Crystal  Space group  Theory  Result
AlFeO$_3$  #62  r²SCAN+U  electrons per atom (filled shells, Fe 3d) 5.7; band centre from the valence band top (filled shells, Fe 3d) -5.49 eV; electrons per atom (filled shells, Al 3p) 0.7; band centre from the valence band top (filled shells, Al 3p) -4.27 eV; electrons per atom (filled shells, O 2p) 5.2; band centre from the valence band top (filled shells, O 2p) -2.76 eV
Co$_3$CrGa$_2$V$_2$  #224  r2SCAN meta-GGA  electrons per atom (filled shells, V 3d) 3.9; band centre from the Fermi level (filled shells, V 3d) -2.22 eV; electrons per atom (filled shells, Cr 3d) 5.2; band centre from the Fermi level (filled shells, Cr 3d) -2.05 eV; electrons per atom (filled shells, Co 3d) 7.9; band centre from the Fermi level (filled shells, Co 3d) -2.10 eV
LiNpO$_6$V  #2  r²SCAN+U  electrons per atom (filled shells, Np 6d) 1.6; band centre from the valence band top (filled shells, Np 6d) -3.46 eV; electrons per atom (filled shells, Np 5f) 3.7; band centre from the valence band top (filled shells, Np 5f) -1.48 eV; electrons per atom (filled shells, V 3d) 2.9; band centre from the valence band top (filled shells, V 3d) -3.33 eV
La3GaSi2  Pnma  r2SCAN meta-GGA  electrons per atom (filled shells, Ga 4p) 2.1; band centre from the Fermi level (filled shells, Ga 4p) -2.99 eV; electrons per atom (filled shells, Si 3p) 2.9; band centre from the Fermi level (filled shells, Si 3p) -2.05 eV